First-principles data

Task: estimate the DD-PBE0 on HSE06 geometries result for the W–Si complex (WHf–SiHf) in m-HfO₂ (q = -1, S = 1/2, approximately C1 symmetry) (remark: may be spin-contaminated).
Answer: integrated spin density summed over all Hf sites 0.03 electrons, integrated spin density summed over all O sites 0.08 electrons, integrated spin density summed over all Si sites -0.60 electrons and integrated spin density summed over all W sites 1.49 electrons